First-principles data

[r2SCAN+rVV10 and HSE06] Ba5Fe4S11 (Pmn21, No. 31): largest longitudinal component of the piezoelectric stress tensor in any direction = 0.14 C m⁻², largest longitudinal piezoelectric charge coefficient = 3.9 pC/N, max. piezo charge constant d (shear mode) = 7.3 pC/N, absolute value of the hydrostatic piezoelectric modulus dh = 0.2 pC/N, maximum longitudinal piezoelectric voltage coefficient = 33.5 mV m/N, (k_t²)_max = 0.2 %
[r2SCAN+rVV10 and r2SCAN] Mg3Si4O10(O2) (Cc, No. 9): largest longitudinal component of the piezoelectric stress tensor in any direction = 0.02 C m⁻², absolute value of the hydrostatic piezoelectric modulus dh = 0.3 pC/N, (k_t²)_max = 0.0 %, maximum squared thickness-shear coupling factor = 0.0 %, maximum e31,f = 0.03 C m⁻², maximum energy harvesting figure of merit = 0.02 GPa
[r2SCAN] ZnInON (Pmc21, No. 26): largest longitudinal component of the piezoelectric stress tensor in any direction = 1.26 C m⁻², largest longitudinal piezoelectric charge coefficient = 9.8 pC/N, max. piezo charge constant d (shear mode) = 14.9 pC/N, absolute value of the hydrostatic piezoelectric modulus dh = 0.6 pC/N, maximum longitudinal piezoelectric voltage coefficient = 73.9 mV m/N, (k_t²)_max = 5.9 %
[r2SCAN] cristobalite-type BAsO4: largest longitudinal component of the piezoelectric stress tensor in any direction = 0.36 C m⁻², largest longitudinal piezoelectric charge coefficient = 3.4 pC/N, max. piezo charge constant d (shear mode) = 11.7 pC/N, absolute value of the hydrostatic piezoelectric modulus dh = 0.0 pC/N, maximum longitudinal piezoelectric voltage coefficient = 67.2 mV m/N, (k_t²)_max = 1.9 %
[r2SCAN] ZnBeS2 (Pna21, No. 33): largest longitudinal component of the piezoelectric stress tensor in any direction = 0.06 C m⁻², largest longitudinal piezoelectric charge coefficient = 0.5 pC/N, max. piezo charge constant d (shear mode) = 1.1 pC/N, absolute value of the hydrostatic piezoelectric modulus dh = 0.5 pC/N, maximum longitudinal piezoelectric voltage coefficient = 7.7 mV m/N, (k_t²)_max = 0.0 %
[r2SCAN+U and HSE06] grattarolaite (Fe3O3(PO4)) (R3m): largest longitudinal component of the piezoelectric stress tensor in any direction = 0.84 C m⁻², largest longitudinal piezoelectric charge coefficient = 5.9 pC/N, max. piezo charge constant d (shear mode) = 10.8 pC/N, absolute value of the hydrostatic piezoelectric modulus dh = 3.2 pC/N, maximum longitudinal piezoelectric voltage coefficient = 55.6 mV m/N, (k_t²)_max = 2.8 %
[r2SCAN+rVV10 and r2SCAN] Ag3NbTe2S2 (Cmm2): largest longitudinal component of the piezoelectric stress tensor in any direction = 0.11 C m⁻², largest longitudinal piezoelectric charge coefficient = 5.6 pC/N, max. piezo charge constant d (shear mode) = 12.3 pC/N, absolute value of the hydrostatic piezoelectric modulus dh = 1.7 pC/N, maximum longitudinal piezoelectric voltage coefficient = 97.5 mV m/N, (k_t²)_max = 0.6 %
[r2SCAN] BaCa3Si10O6N12 (P1, No. 1): largest longitudinal component of the piezoelectric stress tensor in any direction = 1.48 C m⁻², absolute value of the hydrostatic piezoelectric modulus dh = 4.3 pC/N, maximum longitudinal piezoelectric voltage coefficient = 184 mV m/N, (k_t²)_max = 9.0 %, maximum squared thickness-shear coupling factor = 44.0 %, maximum e31,f = 3.17 C m⁻²
[r2SCAN] Ba3ZnB5O10(PO4) (Pmn21, No. 31): largest longitudinal component of the piezoelectric stress tensor in any direction = 0.30 C m⁻², largest longitudinal piezoelectric charge coefficient = 5.2 pC/N, max. piezo charge constant d (shear mode) = 10.1 pC/N, absolute value of the hydrostatic piezoelectric modulus dh = 0.2 pC/N, maximum longitudinal piezoelectric voltage coefficient = 63.7 mV m/N, (k_t²)_max = 1.0 %
[r2SCAN and HSE06] BaCrTeO6 (C2, No. 5): largest longitudinal component of the piezoelectric stress tensor in any direction = 0.57 C m⁻², largest longitudinal piezoelectric charge coefficient = 14.5 pC/N, max. piezo charge constant d (shear mode) = 35.8 pC/N, absolute value of the hydrostatic piezoelectric modulus dh = 2.0 pC/N, maximum longitudinal piezoelectric voltage coefficient = 108 mV m/N, (k_t²)_max = 1.5 %
[r2SCAN] chalcopyrite AgGaS2 (I-42d): largest longitudinal component of the piezoelectric stress tensor in any direction = 0.29 C m⁻², largest longitudinal piezoelectric charge coefficient = 5.8 pC/N, max. piezo charge constant d (shear mode) = 13.2 pC/N, absolute value of the hydrostatic piezoelectric modulus dh = 0.0 pC/N, maximum longitudinal piezoelectric voltage coefficient = 69.8 mV m/N, (k_t²)_max = 1.0 %
[r2SCAN] Sr2NbWN5 (Cmc21): largest longitudinal component of the piezoelectric stress tensor in any direction = 0.26 C m⁻², largest longitudinal piezoelectric charge coefficient = 2.5 pC/N, max. piezo charge constant d (shear mode) = 6.5 pC/N, absolute value of the hydrostatic piezoelectric modulus dh = 0.6 pC/N, maximum longitudinal piezoelectric voltage coefficient = 21.4 mV m/N, (k_t²)_max = 0.5 %
[r2SCAN] Y(HCO2)3 (R3m, No. 160): largest longitudinal component of the piezoelectric stress tensor in any direction = 0.35 C m⁻², largest longitudinal piezoelectric charge coefficient = 4.6 pC/N, max. piezo charge constant d (shear mode) = 8.9 pC/N, absolute value of the hydrostatic piezoelectric modulus dh = 2.0 pC/N, maximum longitudinal piezoelectric voltage coefficient = 67.1 mV m/N, (k_t²)_max = 1.5 %
[r2SCAN] CaHfSi2O7 (C2, No. 5): largest longitudinal component of the piezoelectric stress tensor in any direction = 0.91 C m⁻², largest longitudinal piezoelectric charge coefficient = 6.4 pC/N, max. piezo charge constant d (shear mode) = 14.6 pC/N, absolute value of the hydrostatic piezoelectric modulus dh = 1.0 pC/N, maximum longitudinal piezoelectric voltage coefficient = 59.5 mV m/N, (k_t²)_max = 3.7 %
[r2SCAN+U and HSE06] ZnMnO2 (I-42d, No. 122): largest longitudinal component of the piezoelectric stress tensor in any direction = 0.85 C m⁻², largest longitudinal piezoelectric charge coefficient = 8.4 pC/N, max. piezo charge constant d (shear mode) = 16.2 pC/N, absolute value of the hydrostatic piezoelectric modulus dh = 0.0 pC/N, maximum longitudinal piezoelectric voltage coefficient = 98.5 mV m/N, (k_t²)_max = 4.6 %
[r2SCAN] CaLa2HfO6 (R3): largest longitudinal component of the piezoelectric stress tensor in any direction = 2.21 C m⁻², largest longitudinal piezoelectric charge coefficient = 19.0 pC/N, max. piezo charge constant d (shear mode) = 15.3 pC/N, absolute value of the hydrostatic piezoelectric modulus dh = 16.0 pC/N, maximum longitudinal piezoelectric voltage coefficient = 78.3 mV m/N, (k_t²)_max = 15.9 %